DFT results

We ran DFT-r2SCAN on K4CuF6 (P-1) and found that its density is 2.91 g/cm³, its energy above competing phases is 50 meV/atom and its cohesive energy is 3.79 eV/atom.

We ran DFT-r2SCAN on Ni<sub>5</sub>Pd<sub>6</sub>S<sub>2</sub> (#119) and found that its volume is 13.8 Å³/atom.

When MnSnI<sub>4</sub> (#12) is calculated with r2SCAN+rVV10, the formation energy is -0.65 eV/atom.

When CuVO<sub>3</sub> (#161) is calculated with DFT-r2SCAN, the formation energy is -1.85 eV/atom.

When Tl<sub>2</sub>PtS<sub>3</sub> (#11) is calculated with DFT-r2SCAN, the formation energy is -0.41 eV/atom.

We ran r2SCAN+rVV10 on Li<sub>4</sub>NbO<sub>2</sub>F<sub>3</sub> (#194) and found that its formation energy is -2.98 eV/atom.

When KNbSe<sub>2</sub> (#187) is calculated with DFT-HSE06, the calculated band gap is 1.21 eV.

When TaCoSi (#63) (no spin) is calculated with DFT-r2SCAN, the calculated band gap is 0.00 eV.